Crystal; Symmetry; measured; Functional; Remark; ΔEf [eV atom⁻¹]
Hf2SnSe4Te2; P3m1; -; rev-vdW-DF2; -; -0.83
Zn2Si; #227; -; PBEsol; -; 0.34
In3ScC3; #187; -; PBEsol; -; 0.97
Hf6CN5; #12; -; PBEsol; doubtful: it includes the strain energy of another functional's geometry; -1.83
HfTiV2O8; Pm; -; PBEsol; -; -2.80
Na2AgBiSb2; P-4m2; -; PBEsol; -; -0.14
Fe2PtNi; Pmmm; -; PBE; doubtful: it includes the strain energy of another functional's geometry; -0.12
ZnHgMg2O4; #123; -; LDA; doubtful: it includes the strain energy of another functional's geometry; -1.82
CuO (cupric oxide); #64; CuO (monoclinic, C2/c): formation enthalpy -157.3 kJ/mol, or -0.8152 eV/atom; LDA; doubtful: it includes the strain energy of another functional's geometry; -0.61
SnPbSrBaO6; #156; -; r²SCAN; doubtful: it includes the strain energy of another functional's geometry; -1.93
AgPSe2; C2/m; -; PBEsol; doubtful: it includes the strain energy of another functional's geometry; 0.01
YLaLi6As4; #10; -; AM05; doubtful: it includes the strain energy of another functional's geometry; -1.02